(100)-oriented VCo4Ga3 surface (#139), 8.0 Å thin film; MACE-MPA-0 (machine-learned potential); surface energy σ: 1.63 J m⁻²
ZrNbTi6Si8 (#10), neutral Ti monovacancy (site 1 of 4), 32-atom host supercell, chemical potentials taken from the elemental phases; GGA-PBEsol; E_f: 2.03 eV
Sc4PdNi3 (#166), Ag-for-Pd substitution, sublattice concentration 1/4; r2SCAN+SOC; density of electronic states g(E) within roughly 0.4 eV on either side of the Fermi level: 0.660 states/eV per atom
(100)-oriented Ir2PdSi2 surface (#127), 10.5 Å thin film; r²SCAN; calculated bandgap: 0.00 eV